When N_O in a-InGaZnO4 (at an O site originally bonded to Ga at 2.02 Å, In at 2.11 Å, In at 2.16 Å, In at 2.29 Å) is calculated with r2SCAN meta-GGA (remark: a learned potential made the glass; not checked against measurements, and a related check on crystals missed; a single hole may be bound too weakly; one site in one model), the (0/-1) acceptor level below the conduction band is 0.85 eV and the (0/-1) acceptor level above the valence band is 0.69 eV.